Crystal; System; Method; Remark; Segregation energy from the fifth atomic layer to the second atomic layer (negative if favourable) [eV]
bare GaN(11-20); neutral O atom on N's site, 1.14 nm² cell; rev-vdW-DF2//r2SCAN+rVV10; "r2SCAN+rVV10 missed its lab check; may include the trapping of the dopant's carrier; the dopant has lost some of that site's bonds"; -0.56